According to PET-OMAD-S (machine-learned potential), Ga₂AlBAs₄ (space group P3m1, trigonal) has a volume of 20 Å³ per atom.

At the PET-MAD-S 1.6 (machine-learned potential) level, NaLi₂F₃ (space group P2/m, monoclinic) ((010) plane strained biaxially by +1%, remaining dimensions unchanged) shows an energy relative to the unstrained cell of 0.852 meV/atom and a mean in-plane stress, positive in tension of 1.425 GPa.